Compound, Space group, System, Functional, Result
Ti3TaC2 (0001) surface, R-3m, -, RPBE, adsorption energy of H by RPBE -1.23 eV
Ti5Cr (010) surface, Cmmm, -, RPBE, adsorption energy of H by RPBE -1.04 eV; adsorption energy of OH by RPBE -2.271 eV; adsorption energy of H less that of OH by RPBE 1.24 eV
Mn2Co3Al (010) surface, Cmmm, -, RPBE, adsorption energy of H by RPBE -0.67 eV; adsorption energy of Cl by RPBE -1.51 eV; adsorption energy of H less that of Cl by RPBE 0.84 eV
La3Mg3Ni2 (100) surface, C2/m, -, RPBE, adsorption energy of H by RPBE -0.68 eV; adsorption energy of S by RPBE -3.14 eV; adsorption energy of H less that of S by RPBE 2.46 eV
Nb4As3 (010) surface, Cmcm, -, RPBE, adsorption energy of H by RPBE -0.33 eV
TiFeNi6, P4/mmm, (201) surface, RPBE, adsorption energy of H by RPBE -0.62 eV
CeNi2Cu2Al (110) surface, Cmmm, slab: large, RPBE, adsorption energy of H by RPBE -0.65 eV; adsorption energy of OH by RPBE -1.64 eV; adsorption energy of H less that of OH by RPBE 0.98 eV
Ca2Pt6B (111) surface, Fm-3m, -, RPBE, adsorption energy of H by RPBE -0.646 eV; adsorption energy of CO by RPBE -1.64 eV; adsorption energy of H less that of CO by RPBE 0.99 eV
CaPd2As2, I4/mmm, (103) surface, RPBE, adsorption energy of H by RPBE 0.37 eV; adsorption energy of O by RPBE -0.04 eV; adsorption energy of H less that of O by RPBE 0.41 eV
Nb3AsTe3 (10-10) surface, P63/m, -, RPBE, adsorption energy of H by RPBE -0.54 eV; adsorption energy of N by RPBE -0.59 eV; adsorption energy of H less that of N by RPBE 0.05 eV
HoRhIn (11-21) surface, P-62m, -, RPBE, adsorption energy of H by RPBE -0.35 eV; adsorption energy of OH by RPBE -1.44 eV; adsorption energy of H less that of OH by RPBE 1.09 eV
W2NiB2 (112) surface, Immm, -, RPBE, adsorption energy of H by RPBE -0.66 eV
SbTe2 (01-13) surface, P-3m1, -, RPBE, adsorption energy of H by RPBE 0.41 eV
rock-salt LaP (100) surface, -, -, RPBE, adsorption energy of H by RPBE 0.47 eV
ReRu6Ga5, Cmmm, (010) surface, RPBE, adsorption energy of H by RPBE -0.24 eV; adsorption energy of S by RPBE -1.093 eV; adsorption energy of H less that of S by RPBE 0.85 eV
ZrCuGe (101) surface, Pnma, slab: large, RPBE, adsorption energy of H by RPBE -0.86 eV